Calculated properties

formula	symmetry	system	functional	result
WC-type zirconium monotelluride	-	+2.4% strain applied along the [11-20] axis	PET-OMAD-S (machine-learned potential)	E_strain 4.338 meV per atom; uniaxial tensile stress (negative in compression) 2.429 GPa
V3As2	P4/m	-4.5% biaxial strain in the (110) plane	CHGNet 0.3.0 (machine-learned potential)	E_strain 16.62 meV per atom; mean in-plane stress σ∥ (positive = tensile) -4.329 GPa